compound  space group  case  theory  computed bandgap energy [eV]
InRbBr2  C2/c, no. 15  -  r2SCAN  2.3
Zn2MgF6  P-31m, no. 162  (10-10) facet, 17.7 Å thick  HSE06  6.7
CaLaNi4Ge2  P-6m2  (11-20) surface, 8.1 Å film  HSE06  0.0
AlZn2MgCa  I-4m2, no. 119  (100) facet, 10.5 Å thick  LDA  0.0